Calculated properties

crystal & space group & case & method & result \\
\hline
tetragonal Pt5AlSi & P4/mmm & - & r2SCAN+SOC & density of states N(E) averaged over approximately E_F ± 0.4 eV 0.428 states/eV per atom \\
tetragonal W3S2 & I4/mmm & - & HISS & density of states N(E) averaged over approximately E_F ± 0.4 eV 0.591 states/eV per atom \\
Ir3Co & Pmmm & neutral Ir vacancy (next to 4 Co and 8 Ir), 32-atom cell & r2SCAN meta-GGA & density of states N(E) averaged over approximately E_F ± 0.4 eV 1.016 states/eV per atom; spin polarisation in the vicinity of the Fermi level -11.72 %; net spin magnetisation per cell 16.28 μ_B; highest spin magnetic moment among all atomic sites 2.006 μ_B \\
tetragonal LaZrGe & P4/nmm & neutral interstitial Zr, cell size N_atoms = 24 & r2SCAN meta-GGA & density of states N(E) averaged over approximately E_F ± 0.4 eV 0.903 states/eV per atom \\
orthorhombic Ca5Sn3H & Fmmm & neutral Ca vacancy defect (4-fold site), cell size N_atoms = 36 & HSE06 hybrid DFT & density of states N(E) averaged over approximately E_F ± 0.4 eV 0.406 states/eV per atom \\
rhombohedral Pt5Cu3 & R-3m & neutral Pt vacancy defect (site 2 of 3), cell size N_atoms = 32 & HISS & density of states N(E) averaged over approximately E_F ± 0.4 eV 0.403 states/eV per atom \\
Fe8MnSi15 & I4mm & - & PBEsol+SOC & density of states N(E) averaged over approximately E_F ± 0.4 eV 0.407 states/eV per atom; highest spin magnetic moment among all atomic sites 3.108 μ_B; maximum absolute m_orb over all atomic sites 0.015 μ_B \\
Zr3C2Sn MAX phase & - & neutral C vacancy defect, cell size N_atoms = 36 & r2SCAN+SOC & density of states N(E) averaged over approximately E_F ± 0.4 eV 0.350 states/eV per atom \\
Cu2InSb & Pmc21 & - & DFT-LDA & density of states N(E) averaged over approximately E_F ± 0.4 eV 0.303 states/eV per atom \\
tetragonal Ta4FeP & P4/mcc & Pt dopant on a Fe site, 1 of 4 replaced & r2SCAN+rVV10 & density of states N(E) averaged over approximately E_F ± 0.4 eV 0.717 states/eV per atom \\
tetragonal SrMg2Rh2 & P4/mbm & neutral Sr vacancy defect, cell size N_atoms = 30 & SOGGA & density of states N(E) averaged over approximately E_F ± 0.4 eV 0.770 states/eV per atom \\
monoclinic BaAg6In6 & C2/m & neutral Ba-on-In antisite defect (site 1 of 3), cell size N_atoms = 26 & r2SCAN+SOC & density of states N(E) averaged over approximately E_F ± 0.4 eV 0.343 states/eV per atom \\
CaPd3Si2 & Imm2 & - & DFT (PBEsol) & density of states N(E) averaged over approximately E_F ± 0.4 eV 0.368 states/eV per atom \\
tetragonal Y3NbRu4 & P4/mmm & neutral Y vacancy defect (14-fold site), cell size N_atoms = 32 & HSEsol & density of states N(E) averaged over approximately E_F ± 0.4 eV 0.416 states/eV per atom \\
orthorhombic Mg5Rh2Pt & Pbam & - & vdW-DF-cx & density of states N(E) averaged over approximately E_F ± 0.4 eV 0.401 states/eV per atom \\
tetragonal NbRhCo2 & P4/mmm & - & optB86b-vdW & density of states N(E) averaged over approximately E_F ± 0.4 eV 0.965 states/eV per atom \\